Computed values

Formula	Space group	Functional	Phonon thermal conductivity at T = 300 K (Slack model) [W m-1 K-1]
B1 CaS	-	Slack's formula on r2SCAN's elastic constants	40.5
Hf3N4	#12	Slack's formula on r2SCAN's elastic constants	31.5